scalar-relativistic r²SCAN predicts that an isolated neutral Na–Zr atom pair (most stable electronic state found) has a highest occupied orbital energy (1.1 Å apart) of -3.02 eV, a highest occupied orbital energy (1.2 Å apart) of -3.00 eV, a highest occupied orbital energy (1.3 Å apart) of -3.38 eV, a highest occupied orbital energy (1.4 Å apart) of -3.45 eV, a highest occupied orbital energy (1.5 Å apart) of -3.62 eV and a highest occupied orbital energy (1.6 Å apart) of -3.58 eV. rev-vdW-DF2//r²SCAN+rVV10 predicts that Hf(NMe2)4 adsorbed on β-Si3N4(0001) with 6.0 NH2 and 6.0 NH per nm² (adsorbed without dissociation, 0.67/nm²) (remark: not checked against measurements) has an adsorption energy (negative if bound) of -0.75 eV. BEEF-vdW on rescaled rev-vdW-DF2 geometries predicts that O_Ta in ε-TaN(10-11) (N termination, site depth 3.7 Å) (relaxed O position: off-site) (remark: the same calculation in rev-vdW-DF2 missed its lab check on pure metals; metastable, as a structure with a displaced host atom lies over 1 eV lower) has a substitution energy (O taken from gaseous H2O minus H2, Ta returned to solid Ta) of 3.41 eV. transition-state theory on PBEsol with r²SCAN+rVV10's prefactor gives a single Cu adatom on monolayer MoS2 under 3% of biaxial tension (remark: the same calculation in r2SCAN+rVV10 missed its lab check on barriers) a rate per path of hopping in the easiest direction (25 °C) of 1.4e+06 s⁻¹, a rate per path of hopping in the easiest direction (100 °C) of 2.8e+07 s⁻¹, a rate per path of hopping in the easiest direction (250 °C) of 8.2e+08 s⁻¹ and a rate per path of hopping in the easiest direction (400 °C) of 5.3e+09 s⁻¹. r²SCAN+rVV10 gives a Pca2_1 Hf0.5Zr0.5O2 (101) slab in vacuum (8 cation layers) (c-axis polarization, plane-by-plane Hf/Zr alternation, top and bottom each with 3 × (2 F in place of one O) per 37 Å² cell) (remark: not checked against measurements) a mean bond length of F bound to 1 cation (at the polarization's positive face) of 1.88 Å, a mean Bader charge of F bound to 1 cation (at the polarization's positive face) of -0.66 e, a mean bond length of F bound to 2 cations (at the polarization's positive face) of 2.16 Å, a mean Bader charge of F bound to 2 cations (at the polarization's positive face) of -0.76 e, a mean bond length of F bound to 3 cations (at the polarization's positive face) of 2.26 Å and a mean Bader charge of F bound to 3 cations (at the polarization's positive face) of -0.78 e. LAK with a full core hole on r²SCAN geometries gives an O atom (neighbours Ga at 1.95 Å (which has 4 O), Ga at 1.99 Å (5 O), Zn at 2.01 Å (4 O), In at 2.23 Å (5 O)) in InGaZnO4 quenched into the amorphous state at 270 K ps⁻¹ (undefected host, quenched structure no. 4, broadening width 1 eV, energies corrected to reproduce the experimental peak in ZnO) (remark: such values missed their lab check; a learned potential made the glass) an onset of the O K-edge absorption (where the cross-section reaches 0.25 Mb) of 532.27 eV, a centroid of the O K-edge absorption (over 528 to 548 eV) of 538.80 eV, a peak energy of the O K-edge absorption (1st of 3 peaks) of 533.8 eV, a peak energy of the O K-edge absorption (2nd of 3 peaks) of 539.9 eV and a peak energy of the O K-edge absorption (3rd of 3 peaks) of 545.5 eV. transition-state theory on ωB97M-V//r²SCAN+rVV10 gives bis(tert-butylimido)bis(dimethylamido)molybdenum adsorbed on a full inhibitor layer of butylphosphonic acid (bound by BuPO3H2 + OH* → PC4H10O3* + H2O; 3.4 per nm²), less one molecule per cell, on non-crystalline SiO2 with 4.1 surface OH groups per square nanometer (1.45 nm² supercell, gas pressure 10 Pa) (remark: not checked against measurements; one patch of a glass that a learned potential made; the slab has a lower form; with estimated vibrations) a log10 of the equilibrium fractional coverage by the intact molecule, ignoring reactions (250 °C) of -5.0. PBEsol ΔSCF on r²SCAN+rVV10 geometries predicts that an O atom (in ClMoO2; bonded to Mo, and to Cu of the surface; one of 2 alike) of the adsorbed product of the step MoO2Cl2 → MoO2Cl* + Cl* on pristine copper (111) substrate (surface coverage 1.14 nm⁻²) (remark: not checked against measurements; the product may have lower forms) has a core-level O 1s binding-energy shift (relative to O bonded to Mo in gaseous MoO2Cl2, after adding the adsorbate-free surface's work function) of -3.29 eV. DFT-r2SCAN predicts that a Ga atom (neighbours O at 1.86, 1.87, 1.87 and 1.88 Å; nearest metal Ga at 2.88 Å; 2.31 Å from the defect) at an O vacancy (charge +2; the missing O was bonded to 2 Ga and 1 Zn; nearest metals Zn at 2.2 Å, Ga at 2.3 Å, Ga at 2.3 Å, Ga at 3.0 Å and Ga at 3.2 Å) in amorphous In-Ga-Zn-O (In:Ga:Zn = 1:2:1) (remark: such values missed their lab check; a learned potential made the glass) has a quadrupole coupling C_Q of ⁷¹Ga of 9.5 MHz and a field-gradient asymmetry η of 0.35. DFT-r2SCAN gives a Ga atom (with a share of the trapped electrons; neighbours O at 1.94, 2.01 and 2.02 Å; nearest metal Zn at 2.72 Å; 1.62 Å from the defect) at an O vacancy (charge 0; the missing O was bonded to 1 Ga and 3 Zn; nearest metals Ga at 1.6 Å, Zn at 1.8 Å, Zn at 2.5 Å, Zn at 2.7 Å and Ga at 3.6 Å) in non-crystalline Ga-Zn oxide of metal composition Ga:Zn = 1:1 (remark: not checked against measurements; a learned potential made the glass; with the core hole its sign may differ) an initial-state Ga 1s binding-energy shift (relative to its element's mean in the defect-free film) of -0.13 eV and an initial-state Ga 1s binding-energy shift (relative to the same atom without the defect) of -0.23 eV. DFT-r2SCAN gives an O atom (bonded to 2 In and 1 Ga; 3.80 Å from the defect) at an O vacancy (charge +2; the missing O was bonded to 3 In and 1 Ga; nearest metals In at 2.2 Å, Ga at 2.3 Å, In at 2.5 Å, In at 2.6 Å and Ga at 3.8 Å) in non-crystalline In-Ga oxide of metal composition In:Ga = 1:1 (remark: such values missed their lab check; a learned potential made the glass; the sign means little, as η is near 1) a quadrupole coupling C_Q of ¹⁷O of 6.06 MHz and a field-gradient asymmetry η of 0.92. transition-state theory on r²SCAN+rVV10 gives the reaction Si-O + H2O → Si-OH + H-O of one molecule with one Si-O bond in Na2Si2O5 in non-crystalline form (at a representative 1.58 Å Si–O bond, attacked Si coordinated by 4 O, leaving O by 1 Si and 3 Na at 92°, 108° and 132° to the bond) (remark: not checked against measurements; a learned potential made the glass; other bonds change too; may be several orders of magnitude too high; the search is unsure in glasses with a metal; the attacked bond doesn't fully break; no tunnelling or back reaction) a log10 of the rate per bond in s⁻¹ (in equilibrium with the gas at 1 bar, 25 °C) of -11.4. B2GP-PLYP-D3(BJ)//ωB97X-D3(BJ) predicts that the electron-attachment-induced cleavage of vapor-phase InClI2 into neutral InClI and the atomic iodine anion (remark: not checked against measurements) has a thermochemical threshold energy at 0 K of -0.32 eV. harmonic transition-state theory on r²SCAN+rVV10//rev-vdW-DF2 predicts that the surface reaction C2H6_ads → C2H5_ads + H_ads on CoAl(110), Al/Co termination (remark: the same calculation in rev-vdW-DF2 missed its lab check on barriers; the slab's lower magnetic state isn't used) has a log10 of the forward rate constant in s⁻¹ (200 °C) of 7.3, a log10 of the forward rate constant in s⁻¹ (300 °C) of 8.0, a log10 of the forward rate constant in s⁻¹ (400 °C) of 8.6, a log10 of the backward rate constant in s⁻¹ (300 °C, per site at unit coverages) of 4.1 and a log10 of the reaction probability per collision from the gas (300 °C) of -3.8. scalar-relativistic CCSD(T) predicts that an isolated neutral Mg–As atom pair (lowest state found, classical two-body scattering using the repulsive portion of V(R), COM collision energy) (remark: not checked against measurements; less sure, as one determinant describes the pair poorly) has a momentum-transfer cross section (at 100 eV) of 3.08 Å², a momentum-transfer cross section (at 300 eV) of 1.78 Å², a momentum-transfer cross section (at 1000 eV) of 0.885 Å² and a momentum-transfer cross section (at 3000 eV) of 0.404 Å². rev-vdW-DF2 predicts that the surface reaction CH3CH2CH2CH2_ads → CH3CH2CH2CH_ads + H_ads on CoSi(100), Co/Si termination (remark: not checked against measurements) has a reaction energy (each species adsorbed separately) of 0.43 eV.